Simulation summary

Calculations on H_i near the a-Y2O3/a-SiO2 interface (3.9 Å deep in the amorphous SiO2 measured from interface #1, number of bonds: 1 to O for charge +1 e, 1 to Si for charge -1 e) with r2SCAN meta-GGA (remark: one site in one model; a metastable level in HSE06; the same calculation in HSE06 missed its lab check) yield a trap energy ET − EV for the +1/0 transition, with respect to the a-Y2O3 valence band of 3.05 eV.